Calculated properties

Compound  Symmetry  Case  Functional  Remark  Result
InKGe₂O₆  #15  (001) facet, film thickness 8.2 Å  HISS  -  VBM depth below vacuum 7.35 eV
chalcopyrite CuInS2  I-42d  Rh substituting for Cu, 1 in 8  SOGGA11  doubtful: the moment doesn't fit the electron count, so bands are partly filled on this k-mesh  net spin magnetization integrated over the cell 1.091 Bohr magnetons; maximum atom-resolved spin moment 0.586 Bohr magnetons
Cu3SbSe4  I-42m  Bi substituting for Sb, 1 in 4  r²SCAN  -  lattice constant a 5.674 Å; c-axis length 11.35 Å; average distance from the dopant site to its 4 nearest neighbors 2.741 Å; lattice volume change on a per-atom basis 0.846 %
ZnCaBaS₃  #63  substitutional Hg impurity at the Zn site (Hg(Zn)), 1 out of 6  GGA-PBEsol  -  substitution energy 1.30 eV